First-principles data

compound; symmetry; case; functional; surface energy [J/m²]
Mo2W2Ta; No. 139; (215) slab; DFT (r2SCAN); 3.47
AuLaO; No. 129; (101) slab; DFT (r2SCAN); 0.71